Computed values

Cu2 F8 Pd1 (C2/m) | r2SCAN+rVV10 | hydrostatic pressure coefficient of the energy gap -18.1 meV/GPa | theoretical band gap volume deformation potential 0.70 eV | log-log slope of magnetic moment versus volume -0.16 | inverse volume compressibility 38.8 GPa
Pt2 Y5 (C2/c) | DFT (r2SCAN) | stiffness coefficient c44 32.4 GPa | stiffness coefficient c55 25.8 GPa | stiffness coefficient c66 8.1 GPa | stiffness coefficient c15 1.7 GPa | stiffness coefficient c25 -1.5 GPa | stiffness coefficient c35 -0.4 GPa
Mn2PaSe6 (C2/m) | r2SCAN+rVV10 | m(Mn) 3.62 Bohr magnetons | m(Pa) 0.19 Bohr magnetons
Co3 Mn2 Zn3 (Pmmm) | DFT (r2SCAN) | spectral extent of optical hyperbolicity 0.00 eV | average interband dielectric loss factor ε″ over the 800–2500 nm band 32
Ag1 Al3 Ge2 La3 (P-62m) | DFT (r2SCAN) | free-carrier plasma energy without interband screening 2.59 eV | smallest principal Drude plasma energy ħω_p 2.00 eV | position of the lowest plasmon resonance 13.41 eV | solar energy absorption of an opaque layer 42 % | T_lum (film thickness 10 nm) 18 % | spectral extent of optical hyperbolicity 0.00 eV
Fe1 Ru1 V14 (P4/mmm) | DFT (r2SCAN) | net spin moment 0.0 Bohr magnetons per atom
Al4 Br4 La5 (I4/mcm) | r2SCAN+rVV10 | formation energy -1.3 eV/atom
CaZn2(O2)(PO4)2 (C2/c) | DFT (r2SCAN) | number of electrons in occupied 3d states per Zn atom 9.9 | centre of gravity of the occupied Zn 3d states with respect to the top of the valence band -3.91 eV | number of electrons in occupied 3p states per P atom 1.0 | centre of gravity of the occupied P 3p states with respect to the top of the valence band -4.86 eV | number of electrons in occupied 2p states per O atom 4.9 | centre of gravity of the occupied O 2p states with respect to the top of the valence band -3.09 eV
Al9 Cu1 Mg4 O36 Si9 (P2) | DFT (r2SCAN) | stiffness coefficient c46 -0.5 GPa
F8 Po1 Ra2 (Imm2) | r2SCAN shifted to the HSE06 gap+SOC | long-wavelength index of refraction 1.71 | high-frequency relative permittivity 2.92 | n(589 nm) 1.73 | long-wavelength refractive-index anisotropy 0.061 | birefringence Δn at 589 nm 0.066 | Abbe number 41
Au2 O1 Sr6 (P21/c) | DFT (r2SCAN) | strontium 4d density of states at the Fermi energy per eV per strontium atom 0.67 | gold 5d density of states at the Fermi energy per eV per gold atom 0.039 | oxygen 2p density of states at the Fermi energy per eV per oxygen atom 0.052
Y4CoGa (C2/c) | DFT (r2SCAN) | Vzz at the Co nucleus -1.93 ×10²¹ V/m² | EFG asymmetry parameter η at the Co site 0.77 | magnitude of e²qQ/h at the Co site 19.6 MHz | highest nuclear quadrupole resonance frequency of cobalt 3.94 MHz | Vzz at the Ga nucleus 7.06 ×10²¹ V/m² | EFG asymmetry parameter η at the Ga site 0.17
Mg2Au5Al (Pbam) | DFT (r2SCAN) | magnitude of e²qQ/h at the Al site 3.80 MHz | highest nuclear quadrupole resonance frequency of aluminum 1.06 MHz
Cs2 Li2 S4 Si1 (P-1) | r2SCAN+rVV10 | distance to the convex hull 16 meV per atom | cohesive energy per atom 3.86 eV/atom | density 3.10 g/cc
Ag2BiTeO6 (R-3) | DFT (r2SCAN) | silver 4d density of states at the Fermi energy per eV per silver atom 0.57 | bismuth 6s density of states at the Fermi energy per eV per bismuth atom 0.42 | bismuth 6p density of states at the Fermi energy per eV per bismuth atom 0.006 | tellurium 5s density of states at the Fermi energy per eV per tellurium atom 0.006 | tellurium 5p density of states at the Fermi energy per eV per tellurium atom 0.037 | oxygen 2p density of states at the Fermi energy per eV per oxygen atom 0.44
K2 O4 W1 (C2/m) | DFT (r2SCAN) | bulk elastic modulus 33 GPa